Computed values

Within r2SCAN, beta-NaCaAlF6 is found to have an electron effective mass of 0.58 mₑ.
Within r2SCAN, Rh2SnGe [Pmmn] is found to have a formation energy from the elements of -0.54 eV atom⁻¹.